Computed values

At the HSE06 hybrid DFT level, LiLu$_2$NbO$_6$ in R3 shows a calculated minimum direct energy gap of 5.655 eV.